Calculated properties

[r2SCAN] Cu on Ru's site in amorphous Ru50Ti50, mean over sites (remark: not checked against measurements; a learned potential made the glass; sites were chosen for an easy hop of the host's atom): energy gained on bringing a Ru vacancy from far away to a neighbouring site = -0.17 eV, energy barrier for hopping into an adjacent Ru vacancy = 0.47 eV
[ωB97M-V//r2SCAN+rVV10] non-crystalline Si3N4 with 4.3 surface NH2 and 4.3 surface NH per square nanometer, reaction [C2H3O2]* + Ru(dmbd)(CO)3 → [C2H3O2]Ru(dmbd)(CO)2* + CO (Ru(dmbd)(CO)3 = tricarbonyl(2,3-dimethylbutadiene)ruthenium) at a full inhibitor layer of acetic acid (bound by AcOH + NH2* → C2H3O2* + NH3; 4.3 per nm²), 1.16 nm² of surface per supercell (remark: not checked against measurements; from a constrained structure, not a true saddle; its edge-sharing tetrahedra may be unusually reactive; one patch of a glass that a learned potential made; the slab has a lower form; the true top may be higher): transition-state level, with the zero of energy at the separated reactants = 1.07 eV, barrier height measured from the adsorbed state = 1.87 eV
[HSE06 on r2SCAN geometries] a-In–Ga–Zn–O with cation ratio In:Ga:Zn = 1:2:1, Zn atom (bonded to 4 O at 1.93 to 2.03 Å), undefected host, quenched structure no. 3 (remark: such values missed their lab check; a learned potential made the glass): ⁶⁷Zn quadrupolar coupling constant C_Q = 18.7 MHz
[PBE0-D3(BJ)/SMD//B3LYP-D4 with no outer waters] the aqueous conversion of [Zr(C10H12N2O8)(H2O)2] (dodecahedral, singlet, ligand bound by 2 amine N and 4 carboxyl O) to [Zr(C10H12N2O8)(H2O)] (pentagonal bipyramidal, singlet, ligand bound by 2 amine N and 4 carboxyl O), balanced by liquid water; ligand, in any protonation state: ethylenediaminetetraacetate (remark: not checked against measurements): standard-state Gibbs free energy change (25 °C) = 8.6 kJ mol⁻¹
[ωB97X-D3(BJ)] gaseous ZnCl(OiPr)⁻, doublet, anion of: chloro(isopropoxo)zinc: zero-point energy correction = 2.667 eV
[RPBE//rev-vdW-DF2] dissociation of adsorbed CH3CH(CH3)CH3 into CH3CH(CH2)CH3* and H* on Al-terminated RuAl(100) (remark: not checked against measurements): energy of reaction with all species adsorbed separately = 0.25 eV
[RPBE + Boltzmann transport with electron-phonon scattering] B2 LuPd (remark: the same calculation in r2SCAN missed its lab check): electron-phonon resistivity ρ_e-ph at T = 295 K = 7.83 μΩ-cm, EMFP at 295 K (ρλ product / phonon-limited resistivity) = 11.1 nm
[CCSD(T)//ωB97X-D3(BJ)] WCl6 + Al(C2H5)3 → W(C2H5)Cl5 + Al(C2H5)2Cl (gas-phase ligand exchange) (remark: not checked against measurements): enthalpy change from reactants to products at 298 K = -90.7 kJ mol⁻¹
[HSE06] MnP-type iridium monosilicide [Pnma], r²SCAN geometry, b < a < c setting (remark: the lattice has imaginary phonons at 295 K in one or more functionals): ballistic-limit conductance per cross-sectional area, current crossing the (111) plane = 0.556 ×10¹⁵ S/m²
[BEEF-vdW on rev-vdW-DF2 geometries] clean Au(111), ordered monolayer of the thiol C18H38S (R-SH → RS* + ½ H2, R = octadecyl), 5.49 molecules per square nanometre, with 2 in the computational cell (remark: not checked against measurements; without the herringbone reconstruction): substrate work function before coating = 5.37 eV
[a collision-limit estimate on CCSD(T)//PBE0-D3(BJ)] gas-phase reaction LaCp2(SiH3) → LaCp2 + SiH3 (remark: not checked against measurements; a large T1 diagnostic): upper-bound log10 k(p→∞) at 200 °C, with k in s⁻¹ = -11.8, upper-bound log10 k(p→∞) at 300 °C, with k in s⁻¹ = -6.8, upper-bound log10 k(p→∞) at 400 °C, with k in s⁻¹ = -3.2
[r2SCAN+rVV10] zb-Al0.83Sc0.17N:In with In on 2.08% of cation sites, σ = 0, single SQS configuration, Al39Sc8InN48: mean atomic charge of Al from Bader analysis = 2.49 e, mean atomic charge of Sc from Bader analysis = 1.87 e, mean atomic charge of In from Bader analysis = 1.48 e, mean atomic charge of N from Bader analysis = -2.36 e
[PBEsol] c-elemental silicon, H_i, ground-state configuration along the migration path (remark: the same calculation in r2SCAN missed its lab check): lowest principal elastic dipole moment at charge +1 and E_F = E_v (positive sign: defect expands the lattice) = 4.2 eV, intermediate principal component of the defect elastic dipole in charge state +1, Fermi energy at the valence-band maximum, positive for a defect that expands the host = 4.2 eV, largest principal elastic dipole component, q = +1, Fermi level referenced to and set at the VBM (positive sign for lattice dilation) = 8.4 eV
[HISS] quartz (silicon(IV) oxide) [P3221], N_O, spin state with total moment 2 μB for defect charge +1 and 1 μB for defect charge 0 (remark: such values missed their lab check): vertical emission energy for radiative electron capture at charge state +1 = 5.26 eV, optical ionization energy (vertical) for electron detrapping from charge 0 = 8.55 eV, vertical emission energy for radiative hole capture at charge state 0 = 0.42 eV, vertical photoionization energy for hole emission from charge state +1 = 3.71 eV
[a collision-limit estimate on ωB97M(2)//PBE0-D3(BJ)] gas-phase reaction [GeBr2]2 → 2 GeBr2 (remark: not checked against measurements): upper-bound log10 k(p→∞) at 200 °C, with k in s⁻¹ = 10.0, upper-bound log10 k(p→∞) at 300 °C, with k in s⁻¹ = 11.5, upper-bound log10 k(p→∞) at 400 °C, with k in s⁻¹ = 12.6
[DD-PBE0 on HSE06 geometries] beta-gallia, nearest-neighbor N_O–Vac_Ga pair, charge -1, spin 1/2, on the Ga site with 4 O at a mean 1.84 Å and the O site with 3 Ga at a mean 1.87 Å, about C1 symmetry, nucleus: Ga with 6 O at 1.89 to 2.14 Å, 4.28 Å from the atom with the most spin (remark: this charge is never the stable one): C_Q(⁶⁹Ga) = 26.8 MHz, spin density integrated over the atom's Voronoi cell = 0.001 electrons
[rev-vdW-DF2] reaction Ir(acac)* + O* → Ir(CH3C(O)CC(CH3)O)* + OH* on Ir(111), acac: acetylacetonate (remark: this method missed its lab check): activation barrier from reactants adsorbed at infinite separation = 0.93 eV
[PBEsol (partly with r2SCAN force constants) + T-matrix and Boltzmann transport] bromellite (beryllium monoxide), Cl_O, charge state +1, free-carrier scattering neglected, defect concentration 1 × 10²⁰ cm⁻³, T = 300 K, RTA (remark: the same calculation in r2SCAN missed its lab check on dopants that give free carriers; the defect's scattering is probably a little low): frequency below which phonons contribute 50% of κ_L = 7.8 THz, MFP at the 50% point of the phonon thermal conductivity accumulation function = 60 nm
[rev-vdW-DF2] SiHCl3 adsorbed on the F-precovered (16.9 nm⁻²), Si-terminated (112) surface of tetragonal MoSi2, slab area 1.24 × 10⁻¹⁴ cm² per cell (remark: the surface itself rearranges; may include a further rebuilding of the surface): net atoms-in-molecules (AIM) charge of the adsorbate = 0.04 e, adsorption-induced work function change = -0.31 eV, largest harmonic frequency of the adsorbed species = 2238 cm⁻¹
[RPBE//rev-vdW-DF2] dissociation of adsorbed SiF3N(CH3)2 into SiF2N(CH3)2* and F* on Si-terminated NbSi2(10-12) (remark: the saddle has no imaginary mode on a rigid slab; the surface itself rearranges; DFT didn't follow the whole path): apparent activation energy relative to the gas-phase reactant = 1.18 eV
[HSE06 + Boltzmann transport with a constant mean free path] CsCl-type YCu, after r2SCAN structural relaxation (remark: the same calculation in r2SCAN missed its lab check): apparent carrier concentration from the magnitude of the mean Hall coefficient at 295 K = 5.25 ×10²² cm⁻³, Hall mobility at 295 K normalized to a 1 nm mean free path = 1.04 cm²/Vs
[r2SCAN+rVV10] AlMe2Cl adsorbed on bare Si0.5Ge0.5(100), with buckled dimers (p(2×2)), molecularly adsorbed at 0.82 per nm² (remark: one random arrangement of the alloy; at best metastable, as a reacted form is lower in r2SCAN+rVV10): net QTAIM charge of the adsorbate = -0.05 e, vacuum energy level shift on adsorption = -0.08 eV
[r2SCAN+rVV10] free-standing (-111) slab of monoclinic (P21/c) Hf0.5Zr0.5O2 with 6 cation layers, Hf and Zr in alternate planes, bare, doped with 2 N for O and 1 O vacancy per 44 Å² cell, dopants in the second cation layer (remark: not checked against measurements; includes a move of the O vacancy to the surface; the k-mesh can miss a band edge): IP (surface near the dopants) = 6.25 eV, ionisation energy of the far face = 6.82 eV, EA (surface nearest the dopants) = 2.34 eV, EA (far face) = 2.91 eV, calculated band gap (counting any surface states) = 3.91 eV
[harmonic transition-state theory on RPBE//rev-vdW-DF2] the reaction Al(CH3)(Cp)* → Al(CH3)* + (Cp)* on Al-terminated Al3Ti(110): log₁₀ of the forward rate constant k_f (s⁻¹) at 200 °C = 10.7, log₁₀ of the forward rate constant k_f (s⁻¹) at 300 °C = 11.1, log₁₀ of the forward rate constant k_f (s⁻¹) at 400 °C = 11.3, common logarithm of the rate constant of the back reaction in s⁻¹ per site, at 300 °C and unit coverages = 7.7